DFT results

HSE06 gives the (001) facet of BaNiSb (barium nickel antimonide) in P213 (6.8 Å thick layer) (remark: doubtful: it includes the strain energy of another functional's geometry) a surface energy σ of 0.54 J/m².

r2SCAN gives intermetallic La4CuZn in P4/mmm a density of states N(E) averaged over approximately EF ± 0.2 eV of 1.169 states/eV per atom.

HISS+SOC gives the (010) facet of Mg2TaN3 (magnesium tantalum nitride) in C2/m (9.2 Å thick layer) an electron affinity χ of 3.39 eV.

PBEsol+DMFT predicts that CrAlSe3 in P21/m has a max. long-lived d moment (PM state) of 3.248 μB and a max. instantaneous d moment of 3.443 μB.

HSE06 predicts that HfSnZnN in Cmcm has a density of states N(E) averaged over approximately EF ± 0.4 eV of 0.215 states/eV per atom.

HSE06 predicts that the (100) surface of EuHBr in P4/nmm (10.1 Å film) has a theoretical bandgap energy of 2.15 eV.

LDA gives a neutral vacant Pd site in intermetallic Ca4PdAg in P4/mmm (24-atom cell, μi = μi(pure element)) a formation enthalpy of 2.01 eV.

PBEsol predicts that a neutral vacant O site (site 6 of 7) in rubidium hexatitanate (Rb2Ti6O13) in C2/m (42-atom cell, μi = μi(pure element)) has a formation enthalpy of 5.40 eV.